Calculated properties

F-covered Si0.5Ge0.5(100) surface (2×1, 1 F on each dimer atom), etch step (*GeF)(*Si)2SiF + F2(g) → (*Si)2SiF2 + *GeF2 (F2 breaking the Si-Ge dimer bond), central Si, starting bonds to F/Si/Si/Ge = 1.59/2.35/2.35/2.47 Å, dissociation of the 2.47 Å bond, 1.22 nm² per cell by r2SCAN+rVV10 (remark: one random arrangement of the alloy) → newly formed Si–F bond distance in the product state 1.59 Å, newly formed Ge–F bond distance in the product state 1.72 Å